First-principles data

compound	symmetry	functional	result
monoclinic K2CaCl6 (potassium calcium chloride)	C2/m	r2SCAN+rVV10	conduction-band density-of-states effective mass 25 m0; conduction-band effective DOS at 300 K 3.1e+21 cm^-3; spacing of the two lowest CBs 2.64 eV; hole effective mass m_p* 6.9 m0; m_h* (DOS) 9.9 m0; effective valence band density of states (300 K) 7.8e+20 cm^-3
pyrochlore gadolinium titanate	-	r2SCAN	conduction-band density-of-states effective mass 1.8 m0; conduction-band effective DOS at 300 K 5.8e+19 cm^-3; energy separation to the next conduction band of the same spin 0.00 eV; hole effective mass m_p* 1.4 m0; m_h* (DOS) 1.8 m0; effective valence band density of states (300 K) 6.2e+19 cm^-3
K2RuOF4	Pbam	r2SCAN	conduction-band density-of-states effective mass 8.2 m0; conduction-band effective DOS at 300 K 5.9e+20 cm^-3; energy separation to the next conduction band of the same spin 0.00 eV; m_h* (DOS) 32 m0; effective valence band density of states (300 K) 4.6e+21 cm^-3; energy separation to the next valence band of the same spin 0.00 eV
M-type hexaferrite LaFe12O19	-	r2SCAN+U	conduction-band density-of-states effective mass 2.2 m0; conduction-band effective DOS at 300 K 7.9e+19 cm^-3; energy separation to the next conduction band of the same spin 0.00 eV; energy of the opposite-spin conduction band minimum above the CBM 0.53 eV; hole effective mass m_p* 14 m0; m_h* (DOS) 8.5 m0
Ba2AmTaO6	R-3	r2SCAN	conduction-band density-of-states effective mass 3.6 m0; conduction-band effective DOS at 300 K 1.7e+20 cm^-3; energy separation to the next conduction band of the same spin 1.60 eV; energy of the opposite-spin conduction band minimum above the CBM 1.44 eV; hole effective mass m_p* 3.7 m0; m_h* (DOS) 6.7 m0
tetragonal CdAg2SiTe4	I-42m	r2SCAN+rVV10	conduction-band density-of-states effective mass 0.099 m0; conduction-band effective DOS at 300 K 7.8e+17 cm^-3; spacing of the two lowest CBs 1.12 eV; hole effective mass m_p* 0.52 m0; m_h* (DOS) 1.1 m0; effective valence band density of states (300 K) 2.8e+19 cm^-3
Li3VF6	Pna21	r2SCAN+U	conduction-band density-of-states effective mass 12 m0; conduction-band effective DOS at 300 K 1.1e+21 cm^-3; energy separation to the next conduction band of the same spin 0.00 eV; energy of the opposite-spin conduction band minimum above the CBM 1.24 eV; m_h* (DOS) 21 m0; effective valence band density of states (300 K) 2.5e+21 cm^-3
monoclinic TlRbGeOSe2	C2/m	r2SCAN+rVV10	conduction-band density-of-states effective mass 2.1 m0; conduction-band effective DOS at 300 K 7.4e+19 cm^-3; spacing of the two lowest CBs 0.60 eV; hole effective mass m_p* 0.70 m0; m_h* (DOS) 4.0 m0; effective valence band density of states (300 K) 2e+20 cm^-3
KLiS	P4/nmm	r2SCAN	conduction-band density-of-states effective mass 0.38 m0; conduction-band effective DOS at 300 K 5.8e+18 cm^-3; spacing of the two lowest CBs 0.72 eV; hole effective mass m_p* 1.6 m0; m_h* (DOS) 4.2 m0; effective valence band density of states (300 K) 2.2e+20 cm^-3
monoclinic C14H12N2O2	P2_1/c	r2SCAN+rVV10	conduction-band density-of-states effective mass 7.8 m0; conduction-band effective DOS at 300 K 5.5e+20 cm^-3; spacing of the two lowest CBs 0.00 eV; hole effective mass m_p* 3.0 m0; m_h* (DOS) 2.7 m0; effective valence band density of states (300 K) 1.1e+20 cm^-3
Y2Ag3ScS6	C2/m	r2SCAN	conduction-band density-of-states effective mass 2.9 m0; conduction-band effective DOS at 300 K 1.3e+20 cm^-3; spacing of the two lowest CBs 0.08 eV; hole effective mass m_p* 0.66 m0; m_h* (DOS) 0.82 m0; effective valence band density of states (300 K) 1.9e+19 cm^-3
C16H15N3O	P-1	r2SCAN+rVV10	conduction-band density-of-states effective mass 5.7 m0; conduction-band effective DOS at 300 K 3.4e+20 cm^-3; spacing of the two lowest CBs 0.09 eV; hole effective mass m_p* 24 m0; m_h* (DOS) 11 m0; effective valence band density of states (300 K) 8.7e+20 cm^-3